First-principles data

- SnGa₈Mg₇Se₁₂S₈ (Pm), non-spin-polarized: HSE06+D3 ρ 4.38 g/cm^3
- Cd5In6Al4S20 (I-4): r²SCAN+rVV10 ρ 3.96 g/cm^3, energy relative to competing phases 37 meV per atom, E_coh 3.75 eV per atom
- Ce(CO₃)(OH)₂ (P2₁): r²SCAN+rVV10 ρ 4.61 g/cm^3, energy relative to competing phases 42 meV per atom, E_coh 5.48 eV per atom
- SrLiAs (P-6m2): r2SCAN ρ 3.89 g/cm^3, energy relative to competing phases 91 meV per atom, E_coh 3.20 eV per atom
- CrCuO₄ (P2₁/c): r²SCAN+rVV10 ρ 4.21 g/cm^3, energy relative to competing phases 6 meV per atom, E_coh 4.69 eV per atom
- PtTcP8F24 (P-43m): r²SCAN+rVV10 ρ 3.18 g/cm^3, energy relative to competing phases 100 meV per atom, E_coh 4.22 eV per atom
- PtBaSb (P6₃/mmc): r2SCAN ρ 8.43 g/cm^3, energy relative to competing phases -65 meV per atom, E_coh 4.51 eV per atom, DOS at the Fermi level 0.60 per eV per atom
- ordered Na₀.₈₇₅Li₀.₁₂₅ (Fm-3m): r2SCAN ρ 0.99 g/cm^3, energy relative to competing phases 17 meV per atom, E_coh 1.12 eV per atom, DOS at the Fermi level 0.46 per eV per atom